Calculated properties

La2Ta2O9 (space group C2/m) was studied in r2SCAN+rVV10 (remark: doubtful: it includes the strain energy of another functional's geometry), where its energy of formation equals -3.14 eV per atom. Within DFT (LDA), InBN<sub>2</sub> (space group #156) is found to have an energy of formation of -0.16 eV per atom. InSc2Al3N6 (space group Amm2) was studied in PET-OMAD-S+D3(BJ) (machine-learned potential), where its energy of formation equals -1.32 eV per atom. Within PBE+D3(BJ), ordered Mg<sub>0.75</sub>Zn<sub>0.25</sub>Se (space group #221) is found to have an energy of formation of -1.07 eV per atom. CaCl2-type VO2 (space group Pnnm) was studied in LAK (remark: doubtful: it includes the strain energy of another functional's geometry), where its energy of formation equals -2.74 eV per atom. As measured, VO2 (P21/c) has a formation enthalpy of -738 kJ/mol (298 K). Within MACE-MPA-0 (machine-learned potential), Al<sub>8</sub>CuPtIr<sub>2</sub> (space group #21) is found to have an energy of formation of -0.57 eV per atom. Within PW91, NbSiC<sub>2</sub> (space group #156) (remark: doubtful: it includes the strain energy of another functional's geometry) is found to have an energy of formation of 0.00 eV per atom. Within SevenNet-l3i5 (machine-learned potential), GeZnO<sub>2</sub> (space group #156) (remark: doubtful: it relaxed to a cell whose proportions differ from the given one's by over 8%) is found to have an energy of formation of -1.03 eV per atom.